Computed values

- fluorinated α-phase Al2O3(0001) with 15.3 F per square nanometre, reaction Al* + 3 F* + 2 Zn(C2H5)2(g) → Al vacancy + AlF(C2H5)2(g) + 2 ZnF(C2H5)(g) at a top Al atom (originally bonded to 3 O and 3 F), 1.37 nm² surface cell: ωB97M-V//r2SCAN+rVV10 (remark: r2SCAN+rVV10 missed its lab check on which materials etch) overall reaction energy per removed atom 6.02 eV
- HfF4(100) slab, reaction Hf* + 4 F* + 4 Si(CH3)3(OCH3)(g) → Hf vacancy + Hf(OCH3)4(g) + 4 SiF(CH3)3(g) at a top Hf atom (originally bonded to 6 F), 1.52 nm² surface cell: r2SCAN+rVV10 (remark: this method missed its lab check on which materials etch) overall reaction energy per removed atom 3.34 eV
- α-AlF3 (01-12) surface with one additional AlF3 unit on it, reaction Al* + 3 F* + NMe3(g) → AlF3(NMe3)(g) at the added Al atom (originally bonded to 5 F), 1.92 nm² surface cell: r2SCAN+rVV10 (remark: not checked against measurements) overall reaction energy per removed atom 1.39 eV
- chlorinated m-HfO2(-111), Cl areal density 9.2 × 10¹⁴ cm⁻², reaction Hf* + 4 Cl* + 2 CH3CN(g) → Hf vacancy + HfCl4(CH3CN)2(g) at a top Hf atom (originally bonded to 4 O and 3 Cl), 1.31 nm² surface cell: HSE06-D3(BJ)//r2SCAN+rVV10 (remark: not checked against measurements; includes the strain of a crowded layer; may include a rearrangement of the surface) overall reaction energy per removed atom 0.55 eV
- ZnO bulk [P63mc], etch reaction ZnO(s) + 2 Hdmae(g) → Zn(dmae)2(g) + H2O(g) (dmae = 2-dimethylaminoethoxide): rev-vdW-DF2//r2SCAN+rVV10 (remark: only r2SCAN+rVV10 has a lab check's verdict) overall reaction energy per removed atom 0.82 eV
- a-HfF4, reaction Hf* + 4 F* + 4 HCOOH(g) → Hf vacancy + Hf(HCOO)4(g) + 4 HF(g) at a top Hf atom (originally bonded to 6 F), 1.39 nm² surface cell: HSE06-D3(BJ)//r2SCAN+rVV10 (remark: r2SCAN+rVV10 missed its lab check on which materials etch; one site of one small amorphous model) overall reaction energy per removed atom 3.46 eV
- GaF3 bulk [R-3c], etch reaction GaF3(s) + CH4(g) → GaF2(CH3)(g) + HF(g): HSE06-D3(BJ)//r2SCAN+rVV10 (remark: only r2SCAN+rVV10 has a lab check's verdict) overall reaction energy per removed atom 2.98 eV
- ZrF4 bulk [C2/c], etch reaction ZrF4(s) + pyridine(g) → ZrF4(py)(g) (py = pyridine): HSE06-D3(BJ)//r2SCAN+rVV10 (remark: only r2SCAN+rVV10 has a lab check's verdict) overall reaction energy per removed atom 1.22 eV